crystal & case & functional & remark & energy of the transition state less that on the clean surface, both relative to the gas [eV] \\
\hline
NH$_3$(ad) → NH$_2$(ad) + H(ad) on Cp/Ru(0001) (Cp precoverage 1.3 × 10¹⁴ cm⁻²) & 1.59 nm² cell & optB88-vdW//rev-vdW-DF2 & the same calculation in rev-vdW-DF2 missed its lab check on clean surfaces' barriers; the clean surface's cell may differ in width & 0.10 \\
reaction Mo(CH2CHCH2)Cp(CO)2* → Mo(CH2CHCH2)(CO)2* + (Cp)* on Mo(110) precovered with 4.6 H per nm² & 1.75 nm² cell & r²SCAN+rVV10//rev-vdW-DF2 & the same calculation in rev-vdW-DF2 missed its lab check on clean surfaces' barriers; DFT didn't follow the whole path; the clean surface's value is doubtful & 0.41 \\